| Compound | System | Method | Remark | Result |
|---|---|---|---|---|
| clean Ru(0001) surface | reaction Hf(NEtMe)4 → C12H31HfN4* + H* (by C-H scission; Hf(NEtMe)4 = tetrakis(ethylmethylamido)hafnium) at a full inhibitor layer of trimethoxy(propyl)silane (bound by Si(nPr)(OMe)3 → SiC6H15O3* + ½ H2; 1.9 per nm²), less one molecule per cell,, 1.57 nm² cell | optB88-vdW//r2SCAN+rVV10 | not checked against measurements | transition-state level, with the zero of energy at the separated reactants -0.69 eV; ΔE‡ (from the adsorbed state) 1.11 eV; ΔE‡ shift of the TS level by the inhibitor (inhibited − uninhibited, best site on each) 1.93 eV; E(adsorbed products) − E(separated reactants) -1.52 eV |
| bridged organosilica glass (SiCOH) with 25% CH2 and 75% O bridges (simulated as Si32C16O48H32) | reaction Si-O + H2O → Si-OH + H-O of one molecule with one Si-O bond, at one 1.64 Å bond picked as typical, with the attacked Si bonded to 2 O and 2 C, and the leaving O to 2 Si at an angle of 131° to the bond | r2SCAN on r2SCAN+rVV10 geometries | barely checked against measurements; the glass is a bond-switching model; probably about 0.2 eV too low, to judge by coupled cluster on molecules; the highest of 2 saddles | relative TS energy ΔETS (w.r.t. the gas-phase reactant and guest-free glass) 1.55 eV; energy barrier relative to the most stable pre-reaction complex at the bond 1.98 eV |
| clean Mo(110) surface | reaction [C6H17N2Si]* + MoCp2H2 → H* + [C6H17N2Si]MoH(C5H5)2* (MoCp2H2 = bis(cyclopentadienyl)dihydridomolybdenum) at a full inhibitor layer of bis(dimethylamino)dimethylsilane (bound by SiMe2(NMe2)2 → SiC6H17N2* + ½ H2; 2.0 per nm²), 1.54 nm² cell | optB88-vdW//r2SCAN+rVV10 | not checked against measurements; a structure isn't fully relaxed; from a constrained structure, not a true saddle; other bonds change too | transition-state level, with the zero of energy at the separated reactants 2.12 eV; ΔE‡ (from the adsorbed state) 2.96 eV |
| amorphous SiO2 with 4.1×10¹⁴ OH/cm² | reaction [C4H7O2]* + HfCl4 → Cl* + [C4H7O2]HfCl3 at a full inhibitor layer of butanoic acid (bound by nPrCOOH + OH* → C4H7O2* + H2O; 3.4 per nm²), less one molecule per cell,, 1.45 nm² cell | HSE06-D3(BJ)//r2SCAN+rVV10 | not checked against measurements; a higher saddle may lie on the way; an unconfirmed saddle; one patch of a glass that a learned potential made; the slab has a lower form | transition-state level, with the zero of energy at the separated reactants 0.12 eV; ΔE‡ (from the adsorbed state) 1.86 eV |
| amorphous Si3N4, surface groups: 4.3 NH2/nm² + 4.3 NH/nm² | reaction N-[C4H8O]* + Hf(NEtMe)4 → N-Hf(NEtMe)3* + [C4H8O]NEtMe* (Hf(NEtMe)4 = tetrakis(ethylmethylamido)hafnium) at a full inhibitor layer of butanal (bound by butanal → C4H8O*; 0.9 per nm²), 1.16 nm² cell | HSE06-D3(BJ)//r2SCAN+rVV10 | not checked against measurements; an unconfirmed saddle; its edge-sharing tetrahedra may be unusually reactive; one patch of a glass that a learned potential made; the slab has a lower form | transition-state level, with the zero of energy at the separated reactants 1.51 eV |
| clean Cu(111) surface | reaction Hf(NMe2)4 → Hf(NMe2)3* + NMe2* (Hf(NMe2)4 = tetrakis(dimethylamido)hafnium) at a full inhibitor layer of 3-hexyne (bound by hexyne → C6H9* + ½ H2; 2.7 per nm²), less one molecule per cell,, 1.48 nm² cell | rev-vdW-DF2//r2SCAN+rVV10 | not checked against measurements; an unconfirmed saddle; the inhibitors move aside, over an unknown barrier | transition-state level, with the zero of energy at the separated reactants 1.08 eV; ΔE‡ (from the adsorbed state) 1.84 eV |
| bare TiN(100) | reaction [C5H4N]* + MoO2Cl2 → Cl* + [C5H4N]MoO2Cl* at a full inhibitor layer of pyridine (bound by pyridine → C5H4N* + ½ H2; 4.5 per nm²), 1.78 nm² cell | optB88-vdW//r2SCAN+rVV10 | not checked against measurements; from a constrained structure, not a true saddle; the top may be a constrained point on the way into the layer | transition-state level, with the zero of energy at the separated reactants 1.02 eV |
| amorphous MoO3, OH coverage 4.1 nm⁻² (native MoOx model) | reaction Hf(OiPr)4 → Hf(OiPr)3* + OiPr* (Hf(OiPr)4 = tetraisopropoxohafnium), 1.46 nm² cell | optB88-vdW//r2SCAN+rVV10 | r2SCAN+rVV10 missed its lab check on barriers; from a constrained structure, not a true saddle; one patch of a glass that a learned potential made | transition-state level, with the zero of energy at the separated reactants -1.88 eV |
| amorphous Al2O3 with 7.2 OH per nm² | reaction O-H* + SiH3Me → O-SiH2Me* + H2 (SiH3Me = methylsilane), 1.11 nm² cell | HSE06-D3(BJ)//r2SCAN+rVV10 | r2SCAN+rVV10 missed its lab check on barriers; a higher saddle may lie on the way; one patch of a glass that a learned potential made; other bonds change too; the slab has a lower form | transition-state level, with the zero of energy at the separated reactants 0.15 eV |
| Hf2Si2O5N2 (amorphous) | reaction Si-N + H2O → Si-OH + H-N of one molecule with one Si-N bond, at one 1.69 Å bond picked as typical, with the attacked Si bonded to 2 O and 2 N, and the leaving N to 3 Si at angles of 120° and 151° to the bond | r2SCAN on r2SCAN+rVV10 geometries | barely checked against measurements; a learned potential made the glass; other bonds change too; probably about 0.2 eV too low, to judge by coupled cluster on molecules; the search is unsure in glasses with a metal; the attacked bond doesn't fully break | relative TS energy ΔETS (w.r.t. the gas-phase reactant and guest-free glass) 1.77 eV |
| amorphous Ta2O5 with 4.7×10¹⁴ OH/cm² | reaction Ru(tmm)(CO)3 → Ru(tmm)(CO)2* + CO (Ru(tmm)(CO)3 = tricarbonyl(trimethylenemethane)ruthenium) at a full inhibitor layer of trimethoxy(propyl)silane (bound by Si(nPr)(OMe)3 + H* → SiC5H13O2* + CH4O; 1.6 per nm²), less one molecule per cell,, 1.27 nm² cell | r2SCAN+rVV10 | not checked against measurements; an unconfirmed saddle; one patch of a glass that a learned potential made; the slab has a lower form | transition-state level, with the zero of energy at the separated reactants 0.92 eV; ΔE‡ (from the adsorbed state) 1.63 eV; ΔE‡ shift of the TS level by the inhibitor (inhibited − uninhibited, best site on each) 0.23 eV |
| clean W(110) surface | reaction Mo(CO)6 → Mo(CO)5* + CO* at a full inhibitor layer of N,N-dimethylaniline (bound by PhNMe2 → C8H10N* + ½ H2; 2.0 per nm²), less one molecule per cell,, 1.48 nm² cell | optB88-vdW//r2SCAN+rVV10 | not checked against measurements; from a constrained structure, not a true saddle; other bonds change too | transition-state level, with the zero of energy at the separated reactants -4.54 eV; ΔE‡ shift of the TS level by the inhibitor (inhibited − uninhibited, best site on each) -0.04 eV |
| Si(100)-(2×1) surface with every surface dimer terminated by one Cl per atom | etch step (*Ge)SiCl3 + Cl(g) → *Ge• + SiCl4(g) (Cl• breaking the last Si-Ge back bond, from the Si side; once the site has reacted with 2 Cl2; Ge in place of two of the site's Si neighbours), 1.18 nm² cell | HSE06-D3(BJ)//r2SCAN+rVV10 with a CCSD(T) cluster correction | this method missed its lab check on barriers; includes the strain of a crowded layer; semilocal DFT tends to lower or remove radicals' barriers; without the halogen atom's spin-orbit coupling | relative energy of the transition state, with the separated reactants as zero 0.46 eV |
| bare Co(0001) | reaction [C5H14NSi]* + HfCl4 → Cl* + [C5H14NSi]HfCl3* at a full inhibitor layer of (dimethylamino)trimethylsilane (bound by SiMe3(NMe2) → SiC5H14N* + ½ H2; 2.0 per nm²), 1.47 nm² cell | rev-vdW-DF2//r2SCAN+rVV10 | not checked against measurements; the top may be a constrained point on the way into the layer | transition-state level, with the zero of energy at the separated reactants -0.39 eV |
| hydroxylated monoclinic ZrO2(-111) with 4.5 bridging OH nm⁻² | reaction Hf(NMe2)4 → Hf(NMe2)3* + NMe2* (Hf(NMe2)4 = tetrakis(dimethylamido)hafnium), 1.33 nm² cell | rev-vdW-DF2//r2SCAN+rVV10 | r2SCAN+rVV10 missed its lab check on barriers | transition-state level, with the zero of energy at the separated reactants -1.17 eV |
| amorphous HfO2 with 6.7×10¹⁴ OH/cm² | reaction Hf(NMe2)4 → HfC8H24N4(H)* (in which the surface's O-H bond parts, with what it took from the surface in brackets; Hf(NMe2)4 = tetrakis(dimethylamido)hafnium) at a full inhibitor layer of trimethoxy(propyl)silane (bound by Si(nPr)(OMe)3 + H* → SiC5H13O2* + CH4O; 2.5 per nm²), less one molecule per cell,, 1.19 nm² cell | HSE06-D3(BJ)//r2SCAN+rVV10 | not checked against measurements; one patch of a glass that a learned potential made | transition-state level, with the zero of energy at the separated reactants -0.47 eV; ΔE‡ (from the adsorbed state) 0.55 eV; ΔE‡ shift of the TS level by the inhibitor (inhibited − uninhibited, best site on each) 2.00 eV; E(adsorbed products) − E(separated reactants) -0.91 eV |
| AlN(0001), with NH2 on three in four of the top Al atoms and NH3 on the rest | reaction N-H* + Hf(NO3)4 → N-Hf(NO3)3* + HNO3, 1.00 nm² cell | optB88-vdW//r2SCAN+rVV10 | r2SCAN+rVV10 missed its lab check on barriers; a higher saddle may lie on the way; the polar slab has an unscreened field | transition-state level, with the zero of energy at the separated reactants 0.86 eV |
| Cu2O(100) slab with 5.6 bridge-bonded OH per nm² (native Cu oxide model) | reaction O-H* + MoCl5 → O-MoCl4* + HCl at a full inhibitor layer of bis(dimethylamino)dimethylsilane (bound by SiMe2(NMe2)2 + H* → SiC4H12N* + C2H7N; 1.4 per nm²), less one molecule per cell,, 1.43 nm² cell | HSE06-D3(BJ)//r2SCAN+rVV10 | not checked against measurements; its electronic state is in doubt | transition-state level, with the zero of energy at the separated reactants -2.30 eV; ΔE‡ (from the adsorbed state) 0.58 eV; ΔE‡ shift of the TS level by the inhibitor (inhibited − uninhibited, best site on each) -0.29 eV; E(adsorbed products) − E(separated reactants) -2.75 eV; ΔE, separated reactants → separated products -2.39 eV |
| OSG (SiCOH) with two methyl groups per three Si atoms (modeled as Si27C18O45H54) | reaction Si-CH3 + NH3 → Si-NH2 + CH4 of one molecule with one Si-CH3 bond, at one 1.84 Å bond picked as typical, with the attacked Si bonded to 3 O and 1 C, and the leaving C to 3 H and 1 Si at angles of 109°, 110° and 113° to the bond | PBE0-D3(BJ) on r2SCAN+rVV10 geometries | barely checked against measurements; the glass is a bond-switching model; probably about 0.2 eV too low, to judge by coupled cluster on molecules | relative TS energy ΔETS (w.r.t. the gas-phase reactant and guest-free glass) 2.33 eV; energy barrier relative to the most stable pre-reaction complex at the bond 2.59 eV |
| non-crystalline RuO2 skin on Ru(0001) carrying 3.8 OH groups per nm² (native oxide of ruthenium, modelled) | reaction pyridine → C5H4N* + H* (by C-H scission), 1.57 nm² cell | optB88-vdW//r2SCAN+rVV10 | r2SCAN+rVV10 missed its lab check on barriers; its electronic state is in doubt; one patch of a glass that a learned potential made | transition-state level, with the zero of energy at the separated reactants 0.04 eV |